Computed values

An O atom (of a hydroxyl; neighbours Zn at 1.97 Å (which has 4 O), In at 2.20 Å (6 O); H at 0.988 Å; 0.99 Å from the defect) at interstitial H (charge +1; as a hydroxyl; nearest metals Zn at 2.4 Å, In at 2.6 Å, Ga at 2.7 Å, In at 3.1 Å and In at 3.1 Å) in amorphous indium gallium zinc oxide with an atomic ratio of In:Ga:Zn = 3:1:1 was studied in r²SCAN with half a core hole (remark: such values missed their lab check; a learned potential made the glass), where its oxygen K-edge absorption threshold shift ΔE relative to the same atom in the absence of the defect equals 1.08 eV and its defect-induced shift of the same atom's O K-edge absorption centroid equals 1.20 eV.
An O atom (of a hydroxyl; neighbours In at 2.24 Å (which has 6 O), In at 2.39 Å (5 O), In at 2.44 Å (6 O); H at 0.993 Å; 0.99 Å from the defect) at interstitial H (charge -1; as a hydroxyl; nearest metals In at 2.5 Å, In at 2.7 Å, Zn at 2.8 Å, Zn at 2.8 Å and In at 2.9 Å) in amorphous In-Ga-Zn oxide (In:Ga:Zn = 2:1:1) was studied in r²SCAN ΔSCF (remark: a learned potential made the glass; the structure isn't a minimum in HSE06; metals trap two of the electrons, and in HSE06 such forms are almost never as stable as charge +1; includes a lasting rearrangement of the glass; without the cell's charged background, about 0.2 eV higher per unit of positive charge), where its core-electron binding energy shift ΔCEBE of O 1s from the O mean in the defect-free film equals 1.20 eV.